DFT results

Task: estimate the BEEF-vdW result for SrLa$_2$CSn [P4/mmm, No. 123].
Answer: DOS near E$_F$ (about ±0.4 eV) 0.391 states/eV per atom

Task: estimate the r2SCAN+D3(BJ)-ATM result for GaAl$_3$N$_4$ [Pmn2$_1$, No. 31].
Answer: direction-averaged optical dielectric constant 4.460 and directionally averaged long-wavelength refractive index 2.112

Task: estimate the vdW-DF3-opt2 result for Ga$_2$PAs [P3m1, No. 156].
Answer: calculated band gap 0.7 eV
In experiments on GaP0.5As0.5 (alloy, F-43m), the band gap is 2.05 eV.

Task: estimate the r2SCAN meta-GGA result for FeCo$_2$PtN [P4/mmm, No. 123] (remark: without LO-TO splitting).
Answer: highest phonon wavenumber at q = 0 (without LO–TO splitting) 658 cm-1